Within r2SCAN+D4, Hg3Bi2Sb2 [R-3m] is found to have a net magnetic moment of 0.00 μB/atom.

Zn3Al6SiP4Se8 [I-4] was studied in r2SCAN meta-GGA, where its net magnetic moment equals 0.00 μB/atom.

Within r2SCAN+U, orthorhombic FeB4O7 [Fdd2, no. 43] (remark: the magnetic order is undecided) is found to have a net magnetic moment of 0.33 μB/atom.

TiGe [Cmcm] was studied in r2SCAN meta-GGA, where its net magnetic moment equals 0.00 μB/atom.

tetragonal AgCuZnSiS4 [I-4, no. 82] was studied in HSE06 hybrid DFT, where its net magnetic moment equals 0.00 μB/atom.

tetragonal KSc2OTe2 [P4/mmm, no. 123] was studied in r2SCAN meta-GGA, where its net magnetic moment equals 0.00 μB/atom.

orthorhombic CsNbWO5F2 [Pmm2, no. 25] was studied in r2SCAN+rVV10, where its net magnetic moment equals 0.00 μB/atom.

Within r2SCAN meta-GGA, trigonal GeW2TeSe4 [P3, no. 143] is found to have a net magnetic moment of 0.00 μB/atom.

Y6HfN6F2 [R-3m] was studied in r2SCAN+rVV10, where its net magnetic moment equals 0.00 μB/atom.

orthorhombic Zr5Pt2In4 [Pnnm, no. 58] was studied in r2SCAN meta-GGA, where its net magnetic moment equals 0.00 μB/atom.

Within r2SCAN meta-GGA, Na2Zn3Sn2S8 [Pc] is found to have a net magnetic moment of 0.00 μB/atom.

Within r2SCAN+rVV10, BeS2O7 [P-421m] is found to have a net magnetic moment of 0.00 μB/atom.